MgNb4O10 in P1 | r2SCAN meta-GGA | max. principal κ_L (300 K, BTE, r2SCAN) 7.38 W/m·K
cesium barium phosphide CsBaP in #60 | r2SCAN+rVV10 | max. principal κ_L (300 K, BTE, r2SCAN) 0.71 W/m·K
hafnium tin oxide HfSnO4 in #65, temperature: 300, grain: 20 | r2SCAN meta-GGA | max. principal κ_L (300 K, BTE, r2SCAN) 44.83 W/m·K | direction-averaged phonon thermal conductivity of the isotopically pure crystal at room temperature from the Boltzmann transport equation with r2SCAN 32.16 W/m·K | τ_4ph⁻¹/τ_tot⁻¹ for heat-carrying modes (r2SCAN-BTE, T = 300 K) 3.5 % | mean free path above which phonons carry half of the heat at room temperature (Boltzmann transport, r²SCAN) 72.4 nm | lattice thermal conductivity κ_a at room temperature from r2SCAN BTE calculations 24.11 W/m·K | phonon thermal conductivity along b at room temperature from r²SCAN Boltzmann transport calculations 25.79 W/m·K
Ba4Y3AgAl4O15 in P3m1, temperature: 300 | r2SCAN meta-GGA | max. principal κ_L (300 K, BTE, r2SCAN) 1.39 W/m·K | direction-averaged phonon thermal conductivity of the isotopically pure crystal at room temperature from the Boltzmann transport equation with r2SCAN 1.06 W/m·K | τ_4ph⁻¹/τ_tot⁻¹ for heat-carrying modes (r2SCAN-BTE, T = 300 K) 15.8 % | mean free path above which phonons carry half of the heat at room temperature (Boltzmann transport, r²SCAN) 3.8 nm | lattice thermal conductivity κ_a at room temperature from r2SCAN BTE calculations 0.90 W/m·K | phonon thermal conductivity along b at room temperature from r²SCAN Boltzmann transport calculations 0.90 W/m·K
SnZnAsP in #24 | r2SCAN meta-GGA | max. principal κ_L (300 K, BTE, r2SCAN) 25.03 W/m·K
zinc gallium tin phosphide ZnGa2SnP4 in #82, temperature: 300 | r2SCAN meta-GGA | max. principal κ_L (300 K, BTE, r2SCAN) 48.55 W/m·K | direction-averaged phonon thermal conductivity of the isotopically pure crystal at room temperature from the Boltzmann transport equation with r2SCAN 54.16 W/m·K | τ_4ph⁻¹/τ_tot⁻¹ for heat-carrying modes (r2SCAN-BTE, T = 300 K) 11.6 % | mean free path above which phonons carry half of the heat at room temperature (Boltzmann transport, r²SCAN) 499.9 nm | lattice thermal conductivity κ_a at room temperature from r2SCAN BTE calculations 48.55 W/m·K | phonon thermal conductivity along b at room temperature from r²SCAN Boltzmann transport calculations 48.55 W/m·K
MnSiB in I4mm, temperature: 300, grain: 20 | r2SCAN meta-GGA | max. principal κ_L (300 K, BTE, r2SCAN) 39.71 W/m·K | direction-averaged phonon thermal conductivity of the isotopically pure crystal at room temperature from the Boltzmann transport equation with r2SCAN 37.03 W/m·K | τ_4ph⁻¹/τ_tot⁻¹ for heat-carrying modes (r2SCAN-BTE, T = 300 K) 5.0 % | mean free path above which phonons carry half of the heat at room temperature (Boltzmann transport, r²SCAN) 37.2 nm | lattice thermal conductivity κ_a at room temperature from r2SCAN BTE calculations 39.71 W/m·K | phonon thermal conductivity along b at room temperature from r²SCAN Boltzmann transport calculations 39.71 W/m·K
rocksalt BaS in #225, temperature: 300 | r2SCAN meta-GGA | max. principal κ_L (300 K, BTE, r2SCAN) 7.58 W/m·K | direction-averaged phonon thermal conductivity of the isotopically pure crystal at room temperature from the Boltzmann transport equation with r2SCAN 7.61 W/m·K | τ_4ph⁻¹/τ_tot⁻¹ for heat-carrying modes (r2SCAN-BTE, T = 300 K) 13.0 % | mean free path above which phonons carry half of the heat at room temperature (Boltzmann transport, r²SCAN) 176.6 nm | lattice thermal conductivity κ_a at room temperature from r2SCAN BTE calculations 7.58 W/m·K | phonon thermal conductivity along b at room temperature from r²SCAN Boltzmann transport calculations 7.58 W/m·K